α-cristobalite SiO2(101) surface with 2.4 OSi(CH3)3 and 2.4 OH groups per nm², Cl atom (bonded to C of the surface; accepting an H bond from O) of reacted ClF3 (split into CH3Cl (with CH3 from the slab, with no bond to the surface), CH3F (with CH3 from the slab, with no bond to the surface) and 2 × F (on Si)), coverage 0.61 × 10¹⁴ cm⁻² / r2SCAN ΔSCF on r2SCAN+rVV10 geometries (remark: its lab check passed, but had no case like this; one of several forms of this termination; other products may be lower) / core-level Cl 2p3/2 binding energy (from the vacuum level of the adsorbate-free surface, calibrated to one measured line): 204.85 eV
Cu2O(100) with 5.6 bridging OH per nm² (a model of copper's native oxide), reaction Hf(NMe2)4 → Hf(NMe2)3* + NMe2* (Hf(NMe2)4 = tetrakis(dimethylamido)hafnium) at a full inhibitor layer of bis(dimethylamino)dimethylsilane (bound by SiMe2(NMe2)2 + H* → SiC4H12N* + C2H7N; 1.4 per nm²), less one molecule per cell,, 1.43 nm² cell / rev-vdW-DF2//r2SCAN+rVV10 (remark: not checked against measurements; in the adsorbed product the ligand only bridges to the surface) / reaction energy (from the separated reactants to the adsorbed products): -1.08 eV
SiCl2N(CH3)2 on the Si-terminated (10-12) surface of NbSi2 / RPBE//rev-vdW-DF2 (remark: the same calculation in rev-vdW-DF2 missed its lab check) / formation energy (against CH4(g), NH3(g), SiH4(g), HCl(g) and H2(g)): 0.12 eV
a-InGaZnO (In:Ga:Zn = 3:1:1), O atom (bonded to 2 In and 1 Ga; 3.84 Å from the defect) at an O vacancy holding one H (charge +1; as H on metal; the missing O was bonded to 3 In; nearest metals In at 2.1 Å, In at 2.1 Å, In at 2.1 Å, Ga at 3.5 Å and In at 3.8 Å) / r²SCAN (remark: not checked against measurements; a learned potential made the glass; without the cell's charged background, about 0.2 eV higher per unit of positive charge; with the core hole its sign may differ) / initial-state O 1s binding-energy shift (relative to its element's mean in the defect-free film): 0.21 eV / initial-state O 1s binding-energy shift (relative to the same atom without the defect): -0.02 eV
Au_3 cluster on hydroxylated α-Al2O3(0001) with 15.3 bridging OH groups per nm², most favorable stacked or standing-up configuration / r2SCAN+rVV10 / shortest Au-Au distance within the cluster: 2.52 Å / shortest distance to a surface O atom: 2.11 Å / net Bader charge on the cluster: -0.14 e / net Hirshfeld spin moment on the cluster: 0.9 μB / adhesion energy against the free cluster frozen in this shape (positive if bound): 2.03 eV
Si2N2O with an amorphous structure, reaction Si-N + H2O → Si-OH + H-N of one molecule with one Si-N bond, single 1.88 Å bond picked for low TS energy, attacked Si 4-fold coordinated by N, leaving N 3-fold coordinated by Si with its other bonds at 89° and 156° to this one / rev-vdW-DF2 on r2SCAN+rVV10 geometries (remark: barely checked against measurements; a learned potential made the glass; other bonds change too; probably about 0.2 eV too low, to judge by coupled cluster on molecules) / transition-state energy (relative to the free gas and the empty glass): 0.31 eV / activation barrier (from the molecule's lowest state beside the bond): 0.16 eV
InP (space group F-43m), under a constant hydrostatic tension of 2 GPa, in tension along [111], other stresses relaxed, stress and strain counted from the hydrostatic state / PBEsol / true tensile stress (at 1% tensile strain): 1.00 GPa / true tensile stress (at 2.5% tensile strain): 2.49 GPa / true tensile stress (at 5% tensile strain): 4.80 GPa / true tensile stress (at 7.5% tensile strain): 6.86 GPa / true tensile stress (at 10% tensile strain): 8.53 GPa / true tensile stress (at 12.5% tensile strain): 9.67 GPa
cyclo[CH2CH2CH2CH2CH2CH]* → cyclo[CH2CH2CH2CH2CHCH]* + H* on CsCl-type RuSi(110) with mixed Ru/Si termination / harmonic transition-state theory on optB88-vdW//rev-vdW-DF2 (remark: the same calculation in rev-vdW-DF2 missed its lab check on barriers) / log10 of the forward rate constant in s⁻¹ (200 °C): 3.2 / log10 of the forward rate constant in s⁻¹ (300 °C): 5.1 / log10 of the forward rate constant in s⁻¹ (400 °C): 6.4 / log10 of the backward rate constant in s⁻¹ (300 °C, per site at unit coverages): 5.2
amorphous indium zinc oxide with an atomic In:Zn ratio of 1:1, In atom (bonded to 5 O; 2.57 Å from the defect) at an O vacancy holding two H (charge 0; as two H on metals; the missing O was bonded to 4 In; nearest metals In at 2.1 Å, In at 2.1 Å, In at 2.3 Å, In at 2.5 Å and In at 3.5 Å) / LAK on r2SCAN geometries (remark: such values missed their lab check, which had only other elements; a learned potential made the glass; includes a lasting rearrangement of the glass) / quadrupole coupling C_Q of ¹¹⁵In: 234 MHz
a-InGaZnO (In:Ga:Zn = 5:1:6), O atom (neighbours Ga at 1.85 Å (which has 4 O), In at 2.03 Å (5 O), In at 2.18 Å (5 O); 2.85 Å from the defect) at an O vacancy holding one H (charge +1; as H on metal; the missing O was bonded to 3 In; nearest metals In at 2.1 Å, In at 2.3 Å, In at 2.6 Å, In at 2.9 Å and In at 3.3 Å) / LAK ΔSCF on r2SCAN geometries (remark: not checked against measurements; a learned potential made the glass; without the cell's charged background, about 0.2 eV higher per unit of positive charge) / core-level O 1s binding-energy shift (relative to its element's mean in the defect-free film): 0.36 eV
dissociative electron ionisation of an isolated HNO molecule giving neutral NO, H⁺ and 2 outgoing electrons / ωB97M-V//ωB97X-D3(BJ) (remark: not checked against measurements) / thermochemical threshold energy at 0 K: 15.44 eV
freestanding ZrO2 membrane with (010) faces and 6 cation layers, derived from the polar oIII polymorph (Pca2_1), 2 by 1 cell, nothing adsorbed on either side, c is the polar direction / LDA on r2SCAN+rVV10 geometries (remark: not checked against measurements) / surface energy (mean of both faces): 1.84 J/m² / energy relative to the bulk monoclinic (P21/c) phase: 554.1 meV per cation / energy of the crystal that it was cut from relative to the bulk monoclinic (P21/c) phase: 40.1 meV per cation / magnitude of the difference between its faces' vacuum levels: 0.00 eV